First-principles data

* Ta2Mn3Si (R-3m): r2SCAN+rVV10 electronic density of states near the Fermi level (within about 0.2 eV) 0.737 states/eV per atom, DOS spin polarization near E_F 20.05 %, largest single-site spin moment (m_max) 1.701 Bohr magnetons
* tetragonal CaAg₅Si (#123): PBEsol electronic density of states near the Fermi level (within about 0.2 eV) 0.335 states/eV per atom
* tetragonal Nb₂MoCo (#123): TASK electronic density of states near the Fermi level (within about 0.2 eV) 0.591 states/eV per atom, mean carrier speed at the Fermi energy 4.105 10⁵ m/s, DOS spin polarization near E_F 39.17 %, largest single-site spin moment (m_max) 1.760 Bohr magnetons
* cubic AuCu (#221): HISS electronic density of states near the Fermi level (within about 0.2 eV) 0.223 states/eV per atom, mean carrier speed at the Fermi energy 16.06 10⁵ m/s
* rhombohedral Sr₂NiCu (#160): PBEsol electronic density of states near the Fermi level (within about 0.2 eV) 0.753 states/eV per atom, shear modulus (VRH average) 11.55 GPa, VRH Young's modulus 30.26 GPa, stiffness matrix element C11 65.16 GPa, stiffness matrix element C12 25.46 GPa, stiffness matrix element C13 10.67 GPa
* ZrInGa2 (I-4m2): HSE06 electronic density of states near the Fermi level (within about 0.2 eV) 0.244 states/eV per atom, mean carrier speed at the Fermi energy 8.646 10⁵ m/s, shear modulus (VRH average) 70.37 GPa, VRH Young's modulus 170.9 GPa, stiffness matrix element C11 173.7 GPa, stiffness matrix element C12 94.46 GPa
* tetragonal ZrAl₂Ga (#123), constrained to the ZrZn₂Ga lattice: HSE06 electronic density of states near the Fermi level (within about 0.2 eV) 0.393 states/eV per atom, mean carrier speed at the Fermi energy 7.822 10⁵ m/s
* rhombohedral SrAu₃ (#166), constrained to the SrZn₃ lattice: vdW-DF-cx electronic density of states near the Fermi level (within about 0.2 eV) 0.235 states/eV per atom, mean carrier speed at the Fermi energy 8.216 10⁵ m/s
* trigonal RuPd (#164): MS-B86bl electronic density of states near the Fermi level (within about 0.2 eV) 1.151 states/eV per atom, mean carrier speed at the Fermi energy 3.714 10⁵ m/s
* tetragonal TiHfNiAu (#99), constrained to the TiTaNiAu lattice: LAK electronic density of states near the Fermi level (within about 0.2 eV) 0.597 states/eV per atom, mean carrier speed at the Fermi energy 3.559 10⁵ m/s
* tetragonal SrNi₂As₂ (#139): optB86b-vdW electronic density of states near the Fermi level (within about 0.2 eV) 0.564 states/eV per atom
* SrCuGe (I41md): MS0 electronic density of states near the Fermi level (within about 0.2 eV) 0.462 states/eV per atom